Simulation summary

We ran DFT (r2SCAN) on an O atom (bonded to 4 Zn; 3.93 Å from the defect) at interstitial H (charge +1; as a hydroxyl; nearest metals Zn at 2.4 Å, Zn at 2.5 Å, Zn at 2.7 Å, In at 2.8 Å and Zn at 3.0 Å) in amorphous InZnO_x (In/Zn = 1/3) (remark: such values missed their lab check; a learned potential made the glass; the sign means little, as η is near 1) and found that its oxygen-17 quadrupolar coupling C_Q is -2.07 MHz and its quadrupole asymmetry parameter η is 0.95.
We ran PBEsol on HSE06 geometries on a nearest-neighbor S_N–V_B pair in BN (boron nitride) in F-43m (charge -1, spin 1/2, about C3v symmetry, nucleus: B with 4 N at 1.51 to 1.60 Å, 3.52 Å from the atom with the most spin, mean of 3 alike) and found that its isotropic ¹¹B hyperfine coupling constant is 0.99 MHz, its dipolar hyperfine coupling T of ¹¹B (A∥ = a_iso + 2T) is 1.41 MHz, its e²qQ/h for ¹¹B is -0.75 MHz and its net unpaired spin inside the atomic Voronoi polyhedron is 0.009 electrons.
When the reaction Si3H8* → SiH3SiH2* + SiH3* on Si-terminated MnP-type RhSi(011) (axes b < a < c) precovered with 10.1 F per nm² (supercell area of 1.58 nm²) is calculated with harmonic transition-state theory on rev-vdW-DF2 (remark: this method missed its lab check on clean surfaces' barriers; the surface itself rearranges; the layer rearranges into a lower form than its reference; the layer has a lower arrangement that the search missed; counts from the reactant's rearranged layer; the top may be too high, as its layer is in a higher form than the reactant's; may include a further rebuilding of the surface; only an estimate, as no saddle converged), the lg(k_fwd/s⁻¹) at 200 °C is -0.5, the lg(k_fwd/s⁻¹) at 300 °C is 2.0 and the lg(k_fwd/s⁻¹) at 400 °C is 3.7.
When the transition state of the gas-phase reaction Ru(acac)2(CO) + cyclo[NHSiH2NHSiH2] → RuH(cyclo[NSiH2NHSiH2])(acac)2(CO) (singlet path; second reactant: a molecular model of a silazane ring of two Si; surface modeled: silicon nitride; acac: acetylacetonate) is calculated with ωB97X-D3(BJ), the imaginary frequency magnitude is 254 cm^-1 and the Hirshfeld partial charge summed over the first reactant's atoms is 0.44 e.
When an ordered monolayer of the alcohol C10H5F17O (R-OH → RO* + ½ H2, R = 1H,1H,2H,2H-perfluorodecyl) on bare Rh(111) (2.3 molecules per nm², 1 per cell) is calculated with optB88-vdW on rev-vdW-DF2 geometries (remark: not checked against measurements), the SAM formation energy per molecule vs the unfunctionalized surface and gas-phase precursor (negative if exothermic) is -1.31 eV.
When AlSb (F-43m) with O on 1.56% of the Sb sites (2.7×10²⁰ cm⁻³) (periodic array of neutral dopants, at the undoped r2SCAN+rVV10 lattice, site symmetry 3m, no spin-orbit coupling) is calculated with DFT (r2SCAN) (remark: not checked against measurements), the calculated second-lowest majority-spin impurity band in the forbidden gap, mean energy relative to the valence band edge is 1.31 eV, the calculated minimum energy of the second-lowest majority-spin defect band within the gap, measured from the valence-band edge is 1.08 eV, the calculated E_max of the second-lowest majority-spin gap-state band above the VB edge is 1.46 eV, the occupation of the second majority-spin in-gap impurity band counted up from the lowest is 0.0 %, the second-lowest majority-spin in-gap impurity-band weight on O is 4 % and the share of the second-lowest majority-spin intragap impurity band carried by the host atoms adjacent to the O dopant is 27 %.
We ran r²SCAN on HSE06 geometries on a nearest-neighbor Ca_Ga–Sc_Ga pair in GaN (gallium nitride) (charge +1, spin 1, about Cs symmetry, nucleus: Ga with 4 N at 1.92 to 1.96 Å, 1.96 Å from the atom with the most spin, mean of 2 alike) (remark: the isotropic part lacks core polarization; in a test radical the isotropic part was over 25% off the all-electron value) and found that its isotropic hyperfine parameter a(⁶⁹Ga) is -45.3 MHz and its dipolar hyperfine coupling T(⁶⁹Ga) (A∥ = A_iso + 2T) is 1.19 MHz.
We ran r²SCAN+rVV10 on a single Zn adatom on bare monoclinic HfO2(-111) and found that its shortest interatomic distance to O at the top of the lowest hopping barrier is 2.72 Å, its saddle-point height over the outermost atom of the clean surface, lowest-energy hopping path is 2.17 Å, its Bader charge at the saddle point of the lowest-barrier hop is 0.03 e and its abs(m_s) of the adatom from Hirshfeld partitioning, saddle point of the lowest-barrier hop is 0.00 μ_B.
We ran BEEF-vdW on rescaled rev-vdW-DF2 geometries on F at a subsurface interstitial site of Si-terminated TaSi2(10-12) (F coverage 9.8 atoms/nm² (10 per cell), most weakly bound atom at its most stable subsurface site within 2.15 Å of the surface, the rest staying adsorbed) (remark: the same calculation in rev-vdW-DF2 missed its lab check on pure metals; the layer reconstructs the surface, and other reconstructions may be lower; metastable, as a structure with a displaced host atom lies over 1 eV lower; reference state: metastable, as a structure with a displaced host atom lies lower) and found that its ΔE relative to on-surface F is 3.14 eV.
We ran ωB97M-V//ωB97X-D3(BJ) on the gas-phase abstraction Co(EtCp)2 + OH → Co(cyclo[C(CH2CH2)CHCHCHCH])(EtCp) + H2O (remark: this method missed its lab check on activation energies) and found that its activation enthalpy ΔH‡ at 298 K for the triplet pathway from isolated reactants is -4.5 kJ/mol.
We ran r²SCAN+rVV10 on polar orthorhombic (Pca21) Hf0.5Zr0.5O2 with Y on 6.25% of the cation sites and Ta on 6.25% of the cation sites ((001) film, ε_xx = ε_yy = -2%, single SQS cell (Hf14Zr14Y2Ta2O64)) and found that its mean bond length of tantalum atoms is 2.036 Å.
When gaseous WBr3Cl2 is calculated with ωB97X-D3(BJ), the permanent dipole moment is 0.65 D.